Calculations on Sb substituting for Te in AgHg2InTe4 in I-42m (1 in 16) with HSE06 yield a theoretical widest gap near the Fermi level of 0.308 eV and a theoretical gap between filled and empty levels of 0.000 eV.